Relaxed structures from a DFT study of vanadium on In's site in free-standing monolayer InSe

They can include metastable forms and reference structures, such as a clean host or a free molecule. Learned potentials proposed many of the starting structures, and made any amorphous part.

A slab (In71Se72V, net moment 2 μB), relaxed in HSE06:
144
Lattice="24.2335 0 0 -12.1167 20.9868 0 0 0 21" pbc="T T F"
Se 4.045 2.335 7.835
Se 20.188 2.335 7.836
Se -2.019 5.833 7.84
Se 2.017 5.832 7.841
Se -8.075 16.322 7.841
Se 8.074 16.322 7.841
Se 12.116 16.316 7.836
Se -6.058 19.817 7.841
Se 6.056 19.818 7.841
Se -0.001 2.263 7.91
Se 8.078 2.33 7.856
Se 12.116 2.33 7.857
Se 16.153 2.33 7.855
Se 6.057 5.831 7.856
Se 10.096 5.829 7.858
Se 14.135 5.829 7.857
Se 18.174 5.83 7.855
Se -4.04 9.326 7.858
Se -0.001 9.328 7.856
Se 4.038 9.326 7.859
Se 8.076 9.327 7.857
Se 12.115 9.327 7.857
Se 16.155 9.327 7.856
Se -6.06 12.825 7.859
Se -2.02 12.825 7.857
Se 2.018 12.825 7.858
Se 6.058 12.825 7.859
Se 10.095 12.823 7.855
Se 14.136 12.824 7.855
Se -4.039 16.322 7.856
Se -0.001 16.322 7.858
Se 4.037 16.322 7.856
Se -2.021 19.821 7.859
Se 2.019 19.82 7.859
Se -10.158 19.855 7.911
Se 10.156 19.855 7.91
In 12.116 -0.001 9.112
In -2.012 3.492 9.076
In 2.01 3.491 9.075
In 6.054 3.495 9.103
In 10.097 3.497 9.11
In 14.135 3.496 9.11
In 18.177 3.495 9.102
In -4.035 6.99 9.106
In -0.001 6.992 9.101
In 4.033 6.99 9.107
In 8.076 6.996 9.11
In 12.116 6.995 9.111
In 16.155 6.995 9.109
In -6.06 10.493 9.111
In -2.02 10.493 9.11
In 2.018 10.493 9.11
In 6.057 10.493 9.112
In 10.096 10.493 9.11
In 14.136 10.493 9.11
In -8.081 13.997 9.106
In -4.04 13.991 9.11
In -0.001 13.991 9.111
In 4.038 13.991 9.11
In 8.078 13.996 9.106
In 12.115 13.995 9.102
In -10.098 17.498 9.076
In -6.062 17.49 9.101
In -2.021 17.488 9.111
In 2.019 17.488 9.11
In 6.061 17.49 9.101
In 10.097 17.499 9.077
In -8.088 20.982 9.076
In -4.047 20.984 9.107
In 4.044 20.984 9.106
In 8.086 20.982 9.076
In -0.002 0 9.394
In 4.043 0.027 11.872
In 12.116 -0.001 11.911
In 20.19 0.026 11.873
In 2.045 3.487 11.871
In 6.061 3.5 11.903
In 10.097 3.496 11.909
In 14.135 3.496 11.909
In 18.17 3.499 11.902
In 22.187 3.488 11.872
In -4.033 6.987 11.907
In -0.001 6.984 11.901
In 4.031 6.987 11.908
In 8.076 6.996 11.909
In 12.116 6.995 11.91
In 16.155 6.996 11.908
In -6.059 10.493 11.91
In -2.019 10.491 11.909
In 2.017 10.491 11.909
In 6.057 10.493 11.911
In 10.095 10.493 11.909
In 14.136 10.493 11.909
In -8.082 14 11.907
In -4.041 13.993 11.909
In -0.001 13.99 11.911
In 4.039 13.993 11.909
In 8.08 14 11.907
In 12.115 13.986 11.902
In -6.069 17.494 11.902
In -2.023 17.488 11.909
In 2.021 17.488 11.909
In 6.067 17.494 11.901
In 10.118 17.472 11.873
In 14.114 17.471 11.872
In -4.05 20.984 11.908
In 4.048 20.984 11.907
V 24.231 -0.002 12.226
Se -0.001 2.284 13.103
Se -10.139 19.844 13.103
Se 10.136 19.843 13.107
Se 4.043 2.334 13.163
Se 8.076 2.33 13.16
Se 12.116 2.331 13.165
Se 16.156 2.33 13.16
Se 20.189 2.334 13.162
Se -2.014 5.807 13.156
Se 2.012 5.806 13.156
Se 6.056 5.828 13.16
Se 10.095 5.829 13.163
Se 14.136 5.829 13.162
Se 18.175 5.828 13.159
Se -4.038 9.321 13.16
Se -0.001 9.316 13.158
Se 4.036 9.321 13.161
Se 8.077 9.327 13.164
Se 12.116 9.328 13.162
Se 16.155 9.327 13.164
Se -6.064 12.829 13.16
Se -2.022 12.824 13.163
Se 2.02 12.824 13.163
Se 6.061 12.829 13.161
Se 10.096 12.826 13.16
Se 14.135 12.826 13.159
Se -8.095 16.339 13.156
Se -4.049 16.328 13.159
Se -0.001 16.324 13.163
Se 4.047 16.328 13.159
Se 8.093 16.339 13.155
Se 12.116 16.317 13.162
Se -6.083 19.826 13.156
Se -2.027 19.822 13.161
Se 2.024 19.821 13.161
Se 6.08 19.826 13.155

A slab (In71Se72V, net moment 2 μB), relaxed in HSE06:
144
Lattice="24.2335 0 0 -12.1167 20.9868 0 0 0 21" pbc="T T F"
Se 4.044 2.335 7.837
Se 20.19 2.335 7.836
Se -2.018 5.832 7.841
Se 2.018 5.832 7.841
Se -8.075 16.324 7.84
Se 8.075 16.324 7.84
Se 12.117 16.317 7.835
Se -6.058 19.818 7.84
Se 6.058 19.818 7.84
Se 0 2.262 7.914
Se 8.078 2.331 7.854
Se 12.117 2.331 7.854
Se 16.155 2.331 7.854
Se 6.058 5.831 7.854
Se 10.097 5.829 7.855
Se 14.137 5.829 7.855
Se 18.176 5.831 7.854
Se -4.039 9.327 7.857
Se 0 9.328 7.855
Se 4.039 9.326 7.857
Se 8.077 9.328 7.854
Se 12.117 9.328 7.855
Se 16.156 9.328 7.854
Se -6.059 12.826 7.857
Se -2.019 12.825 7.856
Se 2.019 12.825 7.856
Se 6.059 12.826 7.857
Se 10.096 12.825 7.854
Se 14.137 12.825 7.854
Se -4.039 16.323 7.855
Se 0 16.323 7.856
Se 4.039 16.323 7.855
Se -2.02 19.821 7.857
Se 2.02 19.821 7.857
Se -10.158 19.856 7.915
Se 10.158 19.856 7.915
In 12.117 0 9.109
In -2.011 3.492 9.078
In 2.011 3.492 9.078
In 6.054 3.496 9.102
In 10.097 3.497 9.107
In 14.136 3.497 9.107
In 18.179 3.495 9.102
In -4.034 6.991 9.106
In 0 6.991 9.101
In 4.034 6.991 9.106
In 8.077 6.996 9.107
In 12.117 6.996 9.108
In 16.157 6.996 9.107
In -6.058 10.493 9.109
In -2.019 10.493 9.109
In 2.019 10.493 9.109
In 6.059 10.493 9.109
In 10.097 10.494 9.107
In 14.137 10.494 9.107
In -8.079 13.998 9.105
In -4.039 13.992 9.109
In 0 13.991 9.109
In 4.039 13.992 9.109
In 8.079 13.998 9.105
In 12.117 13.996 9.102
In -10.098 17.499 9.078
In -6.062 17.491 9.1
In -2.02 17.489 9.109
In 2.02 17.489 9.109
In 6.062 17.491 9.1
In 10.098 17.499 9.078
In -8.087 20.982 9.078
In -4.046 20.985 9.106
In 4.046 20.985 9.105
In 8.087 20.982 9.078
In 0 0.001 9.399
In 4.045 0.027 11.874
In 8.068 -0.002 11.906
In 12.117 0 11.909
In 16.166 -0.002 11.906
In 20.188 0.027 11.874
In 2.046 3.489 11.875
In 6.062 3.5 11.902
In 10.098 3.497 11.906
In 14.135 3.497 11.906
In 18.171 3.5 11.902
In 22.188 3.489 11.875
In -4.032 6.988 11.906
In 0 6.984 11.901
In 4.032 6.988 11.906
In 8.077 6.997 11.906
In 12.117 6.996 11.907
In 16.156 6.997 11.906
In -6.059 10.493 11.909
In -2.018 10.492 11.908
In 2.018 10.492 11.908
In 6.058 10.493 11.909
In 10.096 10.493 11.906
In 14.137 10.493 11.906
In -8.081 14.001 11.906
In -4.04 13.993 11.908
In 0 13.991 11.909
In 4.04 13.993 11.907
In 8.081 14.001 11.906
In 12.117 13.987 11.902
In -6.068 17.495 11.901
In -2.022 17.489 11.908
In 2.022 17.489 11.908
In 6.068 17.495 11.901
In 10.118 17.47 11.874
In 14.115 17.47 11.874
V 0 0.001 12.233
Se 0 2.289 13.108
Se -10.135 19.843 13.106
Se 10.135 19.843 13.106
Se 4.044 2.335 13.164
Se 8.077 2.331 13.159
Se 12.117 2.332 13.162
Se 16.156 2.331 13.158
Se 20.189 2.335 13.164
Se -2.014 5.808 13.157
Se 2.014 5.809 13.157
Se 6.057 5.83 13.159
Se 10.097 5.829 13.16
Se 14.137 5.829 13.16
Se 18.176 5.83 13.159
Se -4.037 9.322 13.159
Se 0 9.317 13.157
Se 4.037 9.322 13.159
Se 8.078 9.328 13.162
Se 12.117 9.328 13.16
Se 16.156 9.328 13.162
Se -6.062 12.83 13.159
Se -2.021 12.825 13.161
Se 2.021 12.825 13.161
Se 6.062 12.83 13.159
Se 10.097 12.826 13.158
Se 14.137 12.826 13.158
Se -8.093 16.339 13.157
Se -4.048 16.328 13.157
Se 0 16.324 13.161
Se 4.048 16.328 13.157
Se 8.093 16.339 13.157
Se 12.117 16.316 13.165
Se -6.08 19.826 13.158
Se -2.025 19.822 13.159
Se 2.025 19.822 13.159
Se 6.08 19.826 13.157

A slab (In71Se72V, charge -1, net moment 3 μB), relaxed in HSE06:
144
Lattice="24.2335 0 0 -12.1167 20.9868 0 0 0 21" pbc="T T F"
Se 4.019 2.321 7.832
Se 8.064 2.328 7.807
Se 12.112 2.33 7.8
Se 16.159 2.329 7.802
Se 20.202 2.324 7.817
Se -2.018 5.828 7.797
Se 2.013 5.82 7.808
Se 6.05 5.818 7.805
Se 10.089 5.823 7.798
Se 14.131 5.824 7.793
Se 18.174 5.823 7.793
Se -4.038 9.328 7.785
Se 0.002 9.327 7.798
Se 4.038 9.325 7.797
Se 8.074 9.322 7.796
Se 12.111 9.322 7.791
Se 16.152 9.323 7.785
Se -6.057 12.825 7.784
Se -2.016 12.828 7.793
Se 2.025 12.829 7.797
Se 6.063 12.829 7.799
Se 10.096 12.825 7.797
Se 14.132 12.824 7.79
Se -8.078 16.323 7.792
Se -4.039 16.326 7.798
Se 0.005 16.327 7.798
Se 4.05 16.329 7.805
Se 8.091 16.334 7.811
Se 12.113 16.328 7.807
Se -6.072 19.82 7.808
Se -2.023 19.822 7.801
Se 2.026 19.823 7.803
Se 6.078 19.826 7.815
Se -0.003 2.254 7.862
Se -10.167 19.855 7.863
Se 10.177 19.865 7.887
In 14.139 3.491 9.049
In -4.035 6.991 9.041
In 12.112 6.991 9.044
In 16.157 6.99 9.04
In -6.059 10.493 9.034
In -2.02 10.492 9.043
In 2.02 10.494 9.049
In 6.056 10.495 9.048
In 10.094 10.496 9.045
In 14.134 10.495 9.039
In -8.08 13.997 9.039
In -4.042 13.992 9.043
In 0.003 13.993 9.048
In 12.116 14.007 9.05
In -10.099 17.523 9.048
In -1.983 3.478 9.052
In 1.968 3.473 9.07
In 6.033 3.483 9.066
In 10.086 3.489 9.052
In 18.192 3.488 9.056
In -0.003 6.988 9.057
In 4.026 6.987 9.053
In 8.066 6.988 9.05
In 4.045 13.997 9.052
In 8.084 14.006 9.054
In -6.069 17.49 9.055
In -2.02 17.489 9.05
In 2.028 17.491 9.054
In 6.076 17.498 9.066
In 10.11 17.531 9.076
In -8.126 20.957 9.072
In -4.055 20.979 9.056
In 0.001 20.982 9.052
In 4.058 20.983 9.059
In 8.125 20.973 9.083
In 0.008 -0.002 9.495
In -2.024 3.512 11.85
In 14.137 3.491 11.847
In -4.045 7.009 11.838
In 8.066 6.988 11.849
In 12.111 6.99 11.842
In 16.154 6.992 11.838
In -6.06 10.494 11.832
In -2.021 10.496 11.843
In 2.02 10.497 11.848
In 6.058 10.498 11.846
In 10.093 10.493 11.843
In 14.133 10.491 11.836
In -8.072 13.983 11.837
In -4.04 13.99 11.842
In 0.003 13.994 11.846
In 12.116 13.996 11.847
In -2.019 17.488 11.849
In 14.137 17.477 11.844
In 0.003 20.982 11.85
In 1.977 3.495 11.872
In 6.029 3.481 11.863
In 10.085 3.489 11.851
In 18.184 3.492 11.853
In -0.008 6.995 11.858
In 4.03 6.998 11.85
In 4.046 13.998 11.851
In 8.083 14.006 11.853
In -6.069 17.482 11.857
In 2.028 17.491 11.853
In 6.08 17.498 11.867
In 10.126 17.53 11.876
In -8.119 20.95 11.874
In -4.05 20.976 11.854
In 4.059 20.982 11.857
In 8.139 20.982 11.884
V 0.073 0.091 12.33
Se 4.017 2.321 13.114
Se 8.07 2.325 13.107
Se 12.113 2.33 13.1
Se 16.152 2.334 13.104
Se 20.191 2.347 13.119
Se 6.05 5.827 13.105
Se 10.092 5.826 13.099
Se 14.132 5.828 13.095
Se 18.17 5.837 13.094
Se -2.045 5.868 13.105
Se 2.022 5.854 13.112
Se -4.047 9.341 13.094
Se -0.001 9.341 13.099
Se 4.041 9.336 13.101
Se 8.075 9.323 13.097
Se 12.114 9.322 13.093
Se 16.154 9.325 13.088
Se -6.053 12.814 13.093
Se -2.017 12.828 13.096
Se 2.022 12.83 13.1
Se 6.061 12.825 13.102
Se 10.097 12.817 13.1
Se 14.139 12.814 13.091
Se -8.064 16.285 13.104
Se -4.033 16.317 13.099
Se 0.004 16.324 13.101
Se 4.044 16.325 13.106
Se 8.087 16.318 13.114
Se 12.127 16.302 13.115
Se -6.051 19.811 13.112
Se -2.016 19.818 13.103
Se 2.023 19.822 13.104
Se 6.065 19.827 13.116
Se 10.115 19.816 13.142
Se -0.046 2.489 13.216
Se -10.044 19.72 13.172

A slab (In71Se72V, charge +2, net moment 2 μB), relaxed in r2SCAN+rVV10:
144
Lattice="24.0428 0 0 -12.0214 20.8217 0 0 0 21" pbc="T T F"
Se 8.029 2.317 7.85
Se 20.005 2.332 7.8
Se 4.036 2.37 7.754
Se -2.005 5.806 7.831
Se 2.006 5.814 7.841
Se -5.993 12.704 7.84
Se 14.029 12.711 7.85
Se -7.959 16.143 7.756
Se 11.988 16.142 7.755
Se -3.981 16.18 7.834
Se 7.99 16.179 7.841
Se -5.937 19.644 7.756
Se -1.976 19.661 7.84
Se 5.992 19.656 7.831
Se 12.024 2.314 7.852
Se 16.017 2.312 7.862
Se 6.015 5.806 7.859
Se 10.018 5.789 7.856
Se 14.022 5.786 7.857
Se 18.028 5.795 7.862
Se -4.003 9.256 7.857
Se 0.003 9.254 7.867
Se 4.008 9.264 7.865
Se 8.01 9.257 7.861
Se 12.017 9.252 7.856
Se 16.03 9.252 7.851
Se -1.991 12.718 7.85
Se 2.007 12.723 7.86
Se 6.003 12.719 7.865
Se 10.001 12.71 7.859
Se 0.013 16.188 7.85
Se 4.01 16.193 7.867
Se -9.954 19.629 7.915
Se 2.005 19.661 7.857
Se -0.002 2.351 8.011
Se 9.985 19.649 8.012
In 4.153 0.061 8.982
In 14.045 17.196 8.982
In -11.977 20.797 8.997
In 12.032 0.007 9.134
In 16.011 0 9.135
In 19.917 0.069 9.126
In 2.106 3.536 9.108
In 6.042 3.495 9.108
In 10.035 3.481 9.132
In 14.013 3.479 9.137
In 18.002 3.488 9.126
In 21.921 3.54 9.126
In 12.022 6.941 9.138
In 16.015 6.947 9.137
In -4.015 6.957 9.135
In -0.007 6.951 9.137
In 4.017 6.965 9.139
In 8.029 6.951 9.14
In -2.003 10.416 9.139
In 2.005 10.419 9.144
In 6.013 10.41 9.148
In 10.016 10.394 9.14
In 14.025 10.391 9.132
In 18.031 10.399 9.134
In -7.99 13.848 9.105
In 12.016 13.842 9.108
In -3.993 13.867 9.12
In 0.004 13.879 9.136
In 4.001 13.877 9.145
In 7.999 13.861 9.139
In 10.012 17.231 9.108
In -5.988 17.339 9.066
In -1.984 17.347 9.12
In 2 17.349 9.139
In 5.999 17.353 9.137
In -3.966 20.819 9.105
In 4.239 0.161 11.754
In 14.002 17.072 11.754
In 12.023 0.008 11.922
In 16.011 0.002 11.927
In 19.907 0.092 11.894
In 2.119 3.524 11.882
In 6.048 3.505 11.905
In 10.032 3.48 11.918
In 14.008 3.48 11.924
In 17.99 3.495 11.921
In 21.896 3.537 11.894
In -0.01 6.943 11.924
In 12.02 6.942 11.927
In -4.017 6.956 11.927
In 4.007 6.954 11.931
In 8.027 6.952 11.927
In 16.012 6.951 11.924
In -2.006 10.418 11.925
In 2.001 10.418 11.93
In 6.012 10.411 11.936
In 10.015 10.395 11.927
In 14.024 10.394 11.918
In 18.027 10.406 11.922
In 12.01 13.832 11.905
In -7.998 13.86 11.899
In -4.001 13.877 11.906
In 0 13.882 11.923
In 4 13.881 11.93
In 8.003 13.875 11.931
In 10.03 17.226 11.882
In -1.996 17.349 11.906
In -6.009 17.351 11.854
In 1.997 17.351 11.925
In 6.004 17.359 11.924
In -3.98 20.819 11.899
V 23.937 0.062 12.085
Se -10.162 19.749 12.396
Se -0.032 2.241 12.984
Se 10.065 19.73 12.985
Se 4.027 2.311 13.212
Se 8.013 2.306 13.177
Se 12.016 2.313 13.207
Se 16.016 2.315 13.198
Se 19.997 2.337 13.246
Se -2.006 5.784 13.224
Se 1.99 5.766 13.215
Se 6.009 5.789 13.199
Se 10.016 5.783 13.206
Se 14.021 5.787 13.207
Se 18.025 5.795 13.198
Se -0.003 9.246 13.2
Se -4.009 9.259 13.204
Se 4.001 9.253 13.212
Se 8.012 9.256 13.215
Se 12.021 9.257 13.206
Se 16.026 9.26 13.207
Se -6.01 12.732 13.191
Se -2.008 12.731 13.2
Se 2 12.727 13.21
Se 6.009 12.731 13.212
Se 10.014 12.724 13.199
Se 14.031 12.73 13.177
Se -8.024 16.221 13.159
Se -4.032 16.209 13.159
Se -0.007 16.196 13.2
Se 4.013 16.202 13.2
Se 8.023 16.216 13.215
Se 12.035 16.18 13.211
Se -6.038 19.661 13.159
Se -2.009 19.661 13.191
Se 1.999 19.665 13.205
Se 6.01 19.668 13.224

A slab (In71Se72V, charge +2), relaxed in rev-vdW-DF2:
144
Lattice="24.2958 0 0 -12.1479 21.0408 0 0 0 21" pbc="T T F"
Se 8.112 2.337 7.838
Se 12.148 2.336 7.836
Se 16.184 2.337 7.838
Se 4.091 2.363 7.758
Se 20.206 2.363 7.755
Se 10.125 5.846 7.837
Se 14.171 5.846 7.836
Se -2.025 5.884 7.795
Se 2.025 5.883 7.795
Se 6.079 5.857 7.839
Se 18.217 5.858 7.839
Se 12.148 9.349 7.836
Se -4.049 9.359 7.843
Se 0 9.361 7.845
Se 4.05 9.358 7.843
Se 8.097 9.353 7.834
Se 16.2 9.353 7.835
Se 10.115 12.848 7.837
Se 14.182 12.847 7.836
Se -6.068 12.855 7.843
Se -2.022 12.86 7.842
Se 2.022 12.86 7.842
Se 6.068 12.855 7.842
Se -8.065 16.346 7.793
Se 8.065 16.345 7.791
Se 12.149 16.317 7.755
Se -4.04 16.36 7.843
Se 0 16.363 7.842
Se 4.04 16.36 7.843
Se -6.04 19.853 7.794
Se -2.018 19.869 7.843
Se 2.018 19.869 7.842
Se 6.04 19.853 7.793
Se 0 2.219 8.001
Se -10.227 19.933 8.001
Se 10.228 19.933 7.999
In 4.097 0.017 9
In 20.2 0.018 8.997
In 2.063 3.539 9.002
In 22.233 3.54 9
In 10.114 17.485 8.996
In 14.182 17.486 8.999
In 8.116 0.001 9.125
In 12.148 0.007 9.135
In 16.18 0.001 9.124
In 6.103 3.523 9.112
In 10.138 3.515 9.131
In 14.158 3.516 9.131
In 18.194 3.523 9.11
In -4.058 7.029 9.126
In 0.001 7.029 9.116
In 4.058 7.028 9.126
In 8.113 7.023 9.131
In 12.148 7.014 9.131
In 16.183 7.022 9.131
In -2.027 10.53 9.137
In 2.028 10.53 9.137
In 6.08 10.517 9.135
In 10.123 10.504 9.13
In 14.173 10.504 9.13
In 18.217 10.518 9.135
In -8.09 14.012 9.124
In -4.042 14.021 9.137
In 0 14.027 9.138
In 4.043 14.02 9.136
In 8.091 14.013 9.123
In 12.149 13.994 9.108
In -6.059 17.526 9.114
In -2.015 17.532 9.137
In 2.015 17.532 9.136
In 6.061 17.526 9.112
In 0 0.002 9.558
In 4.278 0.154 11.799
In 20.018 0.155 11.797
In 2.269 3.626 11.802
In 22.025 3.627 11.8
In 10.142 17.258 11.795
In 14.154 17.261 11.798
In 8.126 0.001 11.94
In 12.149 0.007 11.945
In 16.17 0.001 11.939
In 6.143 3.547 11.928
In 10.144 3.518 11.94
In 14.152 3.518 11.939
In 18.154 3.547 11.926
In -4.063 7.037 11.94
In 0.001 7.011 11.924
In 4.063 7.037 11.94
In 8.119 7.027 11.939
In 12.148 7.014 11.942
In 16.178 7.027 11.939
In -2.024 10.527 11.945
In 2.024 10.527 11.944
In 6.08 10.517 11.944
In 10.122 10.497 11.938
In 14.174 10.497 11.938
In 18.216 10.517 11.944
In 12.149 13.947 11.924
In -8.086 14.004 11.939
In -4.043 14.025 11.944
In 0 14.028 11.947
In 4.043 14.025 11.944
In 8.086 14.004 11.938
In -6.075 17.535 11.923
In -2.019 17.53 11.944
In 2.02 17.531 11.944
In 6.076 17.535 11.921
V 0 0.002 12.316
Se -0.001 2.225 12.747
Se -10.223 19.93 12.739
Se 10.224 19.93 12.734
Se 8.113 2.337 13.231
Se 12.148 2.338 13.244
Se 16.183 2.338 13.229
Se 4.086 2.359 13.245
Se 20.21 2.359 13.244
Se -2.021 5.827 13.233
Se 2.022 5.827 13.234
Se 10.126 5.846 13.238
Se 14.171 5.846 13.238
Se 6.082 5.858 13.23
Se 18.215 5.858 13.229
Se 0 9.332 13.226
Se 12.148 9.35 13.237
Se -4.048 9.354 13.241
Se 4.048 9.354 13.24
Se 8.099 9.352 13.244
Se 16.197 9.352 13.244
Se 10.116 12.847 13.228
Se 14.18 12.847 13.229
Se -6.072 12.859 13.239
Se -2.024 12.859 13.242
Se 2.025 12.859 13.242
Se 6.072 12.859 13.239
Se 12.148 16.323 13.241
Se -8.112 16.377 13.232
Se -4.066 16.375 13.225
Se 0 16.365 13.242
Se 4.067 16.375 13.225
Se 8.113 16.377 13.232
Se -6.09 19.878 13.233
Se -2.023 19.87 13.24
Se 2.024 19.87 13.24
Se 6.092 19.878 13.231

A slab (In71Se72V, charge +1, net moment 1 μB), relaxed in rev-vdW-DF2:
144
Lattice="24.2958 0 0 -12.1479 21.0408 0 0 0 21" pbc="T T F"
Se 8.103 2.339 7.832
Se 12.145 2.337 7.827
Se 16.185 2.337 7.823
Se 4.069 2.368 7.77
Se 20.217 2.352 7.767
Se 10.121 5.847 7.833
Se 14.168 5.846 7.829
Se -2.024 5.867 7.786
Se 2.021 5.858 7.813
Se 6.074 5.855 7.834
Se 18.217 5.854 7.823
Se -4.049 9.354 7.831
Se 0.001 9.356 7.834
Se 4.049 9.353 7.842
Se 8.094 9.353 7.836
Se 12.144 9.352 7.833
Se 16.196 9.353 7.826
Se -6.07 12.853 7.829
Se -2.021 12.857 7.831
Se 2.025 12.858 7.836
Se 6.073 12.858 7.842
Se 10.113 12.851 7.833
Se 14.173 12.853 7.831
Se -8.07 16.345 7.775
Se 12.129 16.332 7.769
Se -4.04 16.359 7.827
Se 0.003 16.362 7.831
Se 4.047 16.362 7.834
Se 8.086 16.362 7.815
Se -6.043 19.857 7.778
Se -2.018 19.871 7.83
Se 2.023 19.87 7.833
Se 6.057 19.861 7.791
Se -0.008 2.223 7.945
Se 10.218 19.936 7.942
Se -10.225 19.93 7.964
In 4.081 0.011 8.995
In 20.223 0.011 9.037
In 2.022 3.508 9.041
In 22.246 3.524 9.031
In 10.121 17.537 9.045
In 14.178 17.498 8.993
In 8.108 -0.002 9.111
In 12.151 0.004 9.123
In 16.197 0 9.111
In 6.083 3.518 9.108
In 10.13 3.512 9.122
In 14.165 3.51 9.118
In 18.208 3.514 9.098
In -4.05 7.014 9.11
In -0.009 7.018 9.11
In 4.048 7.016 9.125
In 8.103 7.019 9.127
In 12.147 7.014 9.124
In 16.19 7.018 9.118
In -2.026 10.523 9.123
In 2.024 10.524 9.129
In 6.075 10.52 9.133
In 10.12 10.513 9.126
In 14.172 10.511 9.121
In 18.219 10.515 9.122
In -8.093 14.02 9.109
In -4.044 14.02 9.119
In 0.001 14.026 9.126
In 4.045 14.026 9.129
In 8.096 14.028 9.125
In 12.142 14.013 9.107
In -6.068 17.529 9.091
In -2.017 17.532 9.12
In 2.022 17.533 9.124
In 6.066 17.539 9.112
In 24.278 0.008 9.533
In 4.219 0.129 11.794
In 20.174 0.071 11.837
In 2.121 3.529 11.847
In 22.162 3.539 11.83
In 14.145 17.319 11.791
In 8.112 -0.002 11.923
In 12.154 0.004 11.93
In 16.202 0.001 11.923
In 6.105 3.535 11.921
In 10.134 3.512 11.929
In 14.164 3.51 11.926
In 18.193 3.522 11.908
In -4.049 7.01 11.922
In -0.009 7.001 11.918
In 4.043 7.012 11.935
In 8.106 7.022 11.934
In 12.148 7.014 11.932
In 16.189 7.018 11.925
In -2.024 10.519 11.93
In 2.02 10.521 11.935
In 6.074 10.521 11.941
In 10.119 10.51 11.934
In 14.173 10.508 11.928
In 18.22 10.513 11.929
In -8.091 14.016 11.922
In -4.046 14.025 11.926
In 0.001 14.027 11.934
In 4.047 14.03 11.936
In 8.098 14.035 11.935
In 12.138 13.987 11.919
In -6.082 17.537 11.9
In -2.021 17.532 11.926
In 2.026 17.534 11.931
In 6.08 17.547 11.919
In 10.152 17.451 11.85
V 24.286 0.005 12.306
Se -10.213 19.92 12.772
Se -0.029 2.237 13.037
Se 10.199 19.945 13.061
Se 4.064 2.348 13.227
Se 8.101 2.335 13.212
Se 12.148 2.338 13.225
Se 16.195 2.338 13.21
Se 20.229 2.347 13.208
Se -2.022 5.811 13.213
Se 2.007 5.806 13.215
Se 10.122 5.845 13.224
Se 14.173 5.844 13.22
Se 18.22 5.846 13.209
Se 6.074 5.851 13.224
Se -4.048 9.342 13.217
Se -0.003 9.332 13.215
Se 4.043 9.345 13.227
Se 8.097 9.352 13.233
Se 12.147 9.352 13.224
Se 16.197 9.35 13.224
Se -6.074 12.858 13.218
Se -2.026 12.857 13.223
Se 2.024 12.858 13.227
Se 6.077 12.868 13.226
Se 10.118 12.855 13.224
Se 14.175 12.858 13.21
Se 12.145 16.347 13.224
Se -8.115 16.382 13.206
Se -4.068 16.375 13.203
Se 0 16.367 13.223
Se 4.064 16.376 13.217
Se 8.125 16.4 13.215
Se -6.098 19.876 13.207
Se -2.025 19.871 13.219
Se 2.035 19.875 13.218
Se 6.106 19.885 13.214
